Computed values

[r2SCAN meta-GGA] Sr2H3NO6 in P-62m, Ba substituting for Sr, 1 in 4: substitution energy = 0.31 eV